Simulation summary

OH-terminated α-cristobalite SiO2(101), 4.9 single SiOH/nm², reaction O-Fe(iPr-amd)* + NH3 → O-Fe(NH2)* + HiPr-amd (co-reactant's ligand exchange; following O-H* + Fe(iPr-amd)2 → O-Fe(iPr-amd)* + HiPr-amd; the grafted Fe is bonded to one O and one OH of the surface; iPr-amd = N,N'-diisopropylacetamidinato), 1.63 nm² surface cell; HSE06-D3(BJ)//r2SCAN+rVV10 (remark: r2SCAN+rVV10 missed its lab check on barriers); energy barrier measured from the adsorbed state 0.86 eV; transition-state energy relative to the separated reactants -0.06 eV; reverse barrier from the adsorbed products 0.21 eV; ΔE‡_overall, largest rise from any state to a subsequent one, desorption step included 2.11 eV
H/Si(100)-(2×1) with one H at each end of every dimer, reaction Si-H* + AlH3(NMe3) → Si-AlH2(NMe3)* + H2 (ligand exchange on a hydrogen-ended surface), 1.18 nm² supercell; HSE06-D3(BJ)//r2SCAN+rVV10 with a CCSD(T) cluster correction (remark: not checked against measurements); reaction barrier with respect to the adsorbed initial state 1.50 eV; transition-state energy relative to the separated reactants 1.01 eV; reverse barrier from the adsorbed products 1.52 eV
β-phase Si3N4 (0001) surface functionalized with NH2 at 6.0 groups/nm² and NH at 6.0 groups/nm², etch step (*N)2SiF2 + HCl(g) + NH3(g) → (*N)SiClF2 + *NH + NH3(g) (HCl breaking the Si-N back bond, with NH3 as the proton's relay; once the site has reacted with 1 HF; the site also has a dative bond to *NH2), 1.50 nm² surface cell; rev-vdW-DF2//r2SCAN+rVV10 (remark: r2SCAN+rVV10 missed its lab check on barriers; a higher saddle may lie on the way; other bonds change too; the saddle covers only a later part of the step); activation energy Ea with respect to the adsorbed reactant state 2.79 eV; transition-state energy relative to the separated reactants 1.20 eV